## tetragonal Cr₃Ni₁₂Zn (P4/mmm, no. 123), Pd_Ni defect (site 1 of 5), with 8.33% palladium
PBEsol+DMFT results
maximum PM-phase persistent d-shell moment: 3.770 μ_B
maximum equal-time d-shell moment: 3.955 μ_B

## Zr2CrWTa4C8 (P-1)
PBEsol+DMFT results
maximum PM-phase persistent d-shell moment: 1.614 μ_B
maximum equal-time d-shell moment: 2.419 μ_B
quasiparticle mass enhancement factor m*/m_b: 2.302

## orthorhombic TiTaPt₂AlCu₃ (Pmm2, no. 25)
PBEsol+DMFT results
maximum PM-phase persistent d-shell moment: 0.213 μ_B
maximum equal-time d-shell moment: 1.607 μ_B
quasiparticle mass enhancement factor m*/m_b: 1.078

## LuVO₄, (001)-oriented film, approximately 8 Å thick, indexed in the ordered unit cell, with S on the outermost O sites
PBEsol+DMFT results
maximum PM-phase persistent d-shell moment: 0.051 μ_B
maximum equal-time d-shell moment: 1.596 μ_B

## CrMnAl (I4mm), (100) surface, 5.7 Å film
PBEsol+DMFT results
remark: doubtful: the cell's symmetry or starting geometry may have kept it from a lower structure
maximum PM-phase persistent d-shell moment: 1.244 μ_B
maximum equal-time d-shell moment: 2.349 μ_B

## triclinic Zr₅V₂C₂N₅ (P1, no. 1)
PBEsol+DMFT results
maximum PM-phase persistent d-shell moment: 0.774 μ_B
maximum equal-time d-shell moment: 1.925 μ_B

## tetragonal HfCoPt₂ (100) surface (I4/mmm, no. 139), 3.9-Å-thick slab
PBEsol+DMFT results
maximum PM-phase persistent d-shell moment: 0.929 μ_B
maximum equal-time d-shell moment: 1.656 μ_B
quasiparticle mass enhancement factor m*/m_b: 2.186

## TiVGe (P4/nmm), (001) surface, 14.0 Å film
PBEsol+DMFT results
maximum PM-phase persistent d-shell moment: 0.598 μ_B
maximum equal-time d-shell moment: 1.856 μ_B
quasiparticle mass enhancement factor m*/m_b: 1.430

## rhombohedral Ti₂RhNiSb₂ (R3m, no. 160), V_Ti× defect (10-fold site), 24-atom supercell
PBEsol+DMFT results
maximum PM-phase persistent d-shell moment: 0.029 μ_B
maximum equal-time d-shell moment: 1.623 μ_B

## Cs3CoCl5 (I4/mcm)
PBEsol+DMFT results
maximum PM-phase persistent d-shell moment: 2.881 μ_B
maximum equal-time d-shell moment: 2.902 μ_B

## tetragonal ZrNi₂Si₂ (I4/mmm, no. 139), Ir_Ni defect, substituted fraction x = 1/10
PBEsol+DMFT results
maximum PM-phase persistent d-shell moment: 0.071 μ_B
maximum equal-time d-shell moment: 0.979 μ_B

## monoclinic Cr₅Te₄Se₄ (C2/m, no. 12)
PBEsol+DMFT results
maximum PM-phase persistent d-shell moment: 3.240 μ_B
maximum equal-time d-shell moment: 3.477 μ_B

## rhombohedral CsNiF₃ (R3m, no. 160), Sb_Ni defect (site 1 of 2), substituted fraction x = 1/6
PBEsol+DMFT results
maximum PM-phase persistent d-shell moment: 1.948 μ_B
maximum equal-time d-shell moment: 1.962 μ_B

## tetragonal HfVGa (P4/nmm, no. 129)
PBEsol+DMFT results
maximum PM-phase persistent d-shell moment: 0.369 μ_B
maximum equal-time d-shell moment: 1.935 μ_B
quasiparticle mass enhancement factor m*/m_b: 1.251

## cubic TaCo₂Al (Fm3̄m, no. 225), Sb_Ta defect, substituted fraction x = 1/8
PBEsol+DMFT results
maximum PM-phase persistent d-shell moment: 0.512 μ_B
maximum equal-time d-shell moment: 1.463 μ_B

## tetragonal Hf₃FeRh₂ (P4/mmm, no. 123), Ag_Rh defect, substituted fraction x = 1/8
PBEsol+DMFT results
maximum PM-phase persistent d-shell moment: 0.583 μ_B
maximum equal-time d-shell moment: 1.757 μ_B

## YCu6O8 (Fm-3m), neutral Y vacancy, 60-atom cell
PBEsol+DMFT results
maximum PM-phase persistent d-shell moment: 0.559 μ_B
maximum equal-time d-shell moment: 0.905 μ_B

## Nb3WO6 (P1), neutral H interstitial, 30-atom cell
PBEsol+DMFT results
remark: doubtful: the cells may differ in a second way, such as a distortion that only some of them made, so their differences needn't come from the stated change
maximum PM-phase persistent d-shell moment: 0.187 μ_B
maximum equal-time d-shell moment: 1.544 μ_B

## Fe3Pt2Pd2Ni3 (P4mm), Co substituting for Ni (next to 4 Fe, 4 Ni and 4 Pt), 16.7% Co
PBEsol+DMFT results
maximum PM-phase persistent d-shell moment: 2.726 μ_B
maximum equal-time d-shell moment: 2.889 μ_B

## orthorhombic RhPtPd₂Ga₂ (Pmc2₁, no. 26)
PBEsol+DMFT results
maximum PM-phase persistent d-shell moment: 0.090 μ_B
maximum equal-time d-shell moment: 1.211 μ_B
quasiparticle mass enhancement factor m*/m_b: 1.087

## L12 CrPt3 (Pm-3m)
PBEsol+DMFT results
maximum PM-phase persistent d-shell moment: 3.357 μ_B
maximum equal-time d-shell moment: 3.640 μ_B

## tetragonal LaCr₂P₂ (101) surface (I4/mmm, no. 139), 7.1-Å-thick slab
PBEsol+DMFT results
maximum PM-phase persistent d-shell moment: 3.327 μ_B
maximum equal-time d-shell moment: 3.592 μ_B

## TiV₂, (110)-oriented film, approximately 9 Å thick, with Sc on the outermost Ti sites
PBEsol+DMFT results
maximum PM-phase persistent d-shell moment: 0.537 μ_B
maximum equal-time d-shell moment: 2.035 μ_B
quasiparticle mass enhancement factor m*/m_b: 1.358

## tetragonal Ba₂Cu₃BiO₆ (P4/mmm, no. 123), V_Cu× defect (10-fold site), 48-atom supercell
PBEsol+DMFT results
maximum PM-phase persistent d-shell moment: 0.792 μ_B
maximum equal-time d-shell moment: 0.942 μ_B

## KMnSb (P4/nmm), (100) surface, 6.8 Å film
PBEsol+DMFT results
remark: not the ground state
maximum PM-phase persistent d-shell moment: 3.639 μ_B
maximum equal-time d-shell moment: 3.766 μ_B

## tetragonal Cu₂MnSiSe₄ (I4̄2m, no. 121)
PBEsol+DMFT results
maximum PM-phase persistent d-shell moment: 4.806 μ_B
maximum equal-time d-shell moment: 4.827 μ_B

## rock-salt ScS, Nb_Sc defect, substituted fraction x = 1/16
PBEsol+DMFT results
maximum PM-phase persistent d-shell moment: 0.198 μ_B
maximum equal-time d-shell moment: 1.694 μ_B

## hexagonal La₂RuIr₃ (101̄0) surface (P6₃/mmc, no. 194), 4.7-Å-thick slab
PBEsol+DMFT results
maximum PM-phase persistent d-shell moment: 0.255 μ_B
maximum equal-time d-shell moment: 1.592 μ_B
quasiparticle mass enhancement factor m*/m_b: 1.089

## tetragonal Pt₅Ni₃ (P4/mmm, no. 123), Zn_Ni defect (site 1 of 2), with 16.7% zinc
PBEsol+DMFT results
maximum PM-phase persistent d-shell moment: 0.369 μ_B
maximum equal-time d-shell moment: 1.075 μ_B

## MnFe2Si (Fm-3m), Zn substituting for Mn, 1 in 8
PBEsol+DMFT results
maximum PM-phase persistent d-shell moment: 2.758 μ_B
maximum equal-time d-shell moment: 3.079 μ_B

## tetragonal Mg₃NiAu₂ (P4/mmm, no. 123)
PBEsol+DMFT results
maximum PM-phase persistent d-shell moment: 0.070 μ_B
maximum equal-time d-shell moment: 0.838 μ_B
quasiparticle mass enhancement factor m*/m_b: 1.114

## Cr2Rh (Fd-3m), Ni substituting for Cr, 1 in 16
PBEsol+DMFT results
maximum PM-phase persistent d-shell moment: 0.234 μ_B
maximum equal-time d-shell moment: 1.973 μ_B